Calculated properties

Sn8Te7Se in R3m, No. 160 / r2SCAN meta-GGA / calculated band gap including spin-orbit coupling: 0.07 eV
HfZr2N4 in Cmcm, No. 63 / r2SCAN meta-GGA / formation energy from the elements: -1.77 eV atom⁻¹